formula & symmetry & case & method & remark & CBM effective mass [mₑ] \\
\hline
Au2In2S3Se & C2 & - & r2SCAN & - & 0.51 \\
ZrSi5N8 & F-43m & - & GLLB-SC & - & 0.55 \\
HILi6S2 & C2 & -3% biaxial strain in the (001) plane & PBEsol+D3 & - & 0.42 \\
GeO8Si3 & Cmmm & - & PBE & - & 0.42 \\
SnGeSi2O8 & Immm & at 12 GPa & mBJ & - & 0.39 \\
CGeO8SiSn & Imm2 & - & PBE & - & 0.38 \\
Al2BiLaO6 & P42/mcm & - & PBEsol & - & 0.45 \\
W4SSe7 & P3m1 & - & vdW-DF-C09 & - & 0.49 \\
AlB5N6 & Amm2 & at 1.5 GPa & LAK & - & 0.60 \\
CaF6Sn & R-3 & - & r2SCAN & - & 0.79 \\
Sc2InGaSe6 & R3 & +2% biaxial strain in the (0001) plane & GLLB-SC & - & 0.48 \\
GeSi15 & Amm2 & - & PBEsol & doubtful & 0.26 \\